| Compound | System | Theory | Remark | Core-level O 1s binding-energy shift (relative to its element's mean in the defect-free film) [eV] |
|---|---|---|---|---|
| non-crystalline InGaZnO4 formed by cooling at 3 kelvin per picosecond | O atom (neighbours Ga at 1.92 Å (which has 5 O), Zn at 1.97 Å (3 O), In at 2.30 Å (5 O), In at 2.37 Å (6 O); 3.67 Å from the defect) at an O vacancy (charge +2; the missing O was bonded to 1 In, 1 Ga and 1 Zn; nearest metals Zn at 2.3 Å, Zn at 2.8 Å, Ga at 3.0 Å, Ga at 3.0 Å and In at 3.2 Å) | HSE06 ΔSCF on r2SCAN geometries | not checked against measurements; a learned potential made the glass; without the cell's charged background, about 0.2 eV higher per unit of positive charge | 0.55 |